First-principles data

Calculations on NH3* + F* → NH2* + HF* on Rh(111) (11.9 F/nm² precoverage) (surface cell area 1.01 nm²) with RPBE//rev-vdW-DF2 (remark: an adsorbed state may be short-lived; the layer rearranges into a higher form than its reference, and a lower one may exist; the barrier may be too high, as the path starts above the reactants' lowest state; the saddle has no imaginary mode on a rigid slab) yield an Ea,rev (from separately adsorbed products) of 1.50 eV.

Calculations on the reaction SiH3CH3* → CH3* + SiH3* on Si-terminated tetragonal MoSi2(112) precovered with 3.6 (Cp) per nm² (surface cell area 1.65 nm²) with RPBE//rev-vdW-DF2 (remark: the layer rearranges into a higher form than its reference, and a lower one may exist; the barrier may be too high, as the path starts above the reactants' lowest state; the search may have missed a lower arrangement of the layer) yield an Ea,rev (from separately adsorbed products) of 2.48 eV.